Within DD-PBE0 on HSE06 geometries, a vacant O site in monoclinic HfO2 (charge +1, spin 1/2, on the O site with 3 Hf at a mean 2.08 Å, about C1 symmetry, nucleus: Hf with 6 O at 2.03 to 2.17 Å, 4.1 Å from the atom with the most spin) (remark: hardly checked against measurements for such a metal; the orbital term is left out, and may be large; the isotropic part lacks core polarization) is found to have an isotropic component of the ¹⁷⁷Hf hyperfine tensor of 106 MHz and a dipolar ¹⁷⁷Hf hyperfine coupling constant T (A∥ = a_iso + 2T) of 8.91 MHz.